compound, symmetry, theory, result
KPbMnBr5, C2/c, r²SCAN+U+rVV10, volume 35.6 Å³ per atom
CaIn2SnCl6, "R3, No. 146", r²SCAN+rVV10, calculated band gap 3.15 eV
Hf2Ta5Fe6, R-3m, DFT (r2SCAN), shear modulus 86.1 GPa; Young's modulus 221 GPa; Poisson ratio 0.28; density 13.4 g/cm³; hydrostatic bulk modulus 168 GPa; universal anisotropy index 0.18
CeAsS, Pnma, DFT (r2SCAN), elastic constant (C44) 65.7 GPa; elastic constant (C55) 41.3 GPa; elastic constant (C66) 41.7 GPa
Nd3Ni13B2, "P6/mmm, No. 191", DFT (r2SCAN), largest spin moment within a sphere without 4f moments 0.49 μB
α-GeTe, "R3m, No. 160", r²SCAN+rVV10 shifted to the HSE06 gap, calculated onset above band gap 0.26 eV; onset of direct absorption at 10 per μm 1.19 eV; direct absorption at 589 nm 100 per μm; efficiency of an ideal solar cell 0.5 μm thick by direct absorption 19.9 %
Fr4CdAs2, "R-3m, No. 166", hybrid DFT (HSE06), calculated least direct gap 1.12 eV; calculated band gap with spin-orbit coupling 0.75 eV; calculated least direct gap with spin-orbit coupling 0.98 eV
K2ZnP4O12, Cc, DFT (r2SCAN), shear modulus 24.9 GPa; Young's modulus 62.2 GPa; Poisson ratio 0.25; density 2.94 g/cm³; hydrostatic bulk modulus 39.4 GPa; universal anisotropy index 0.45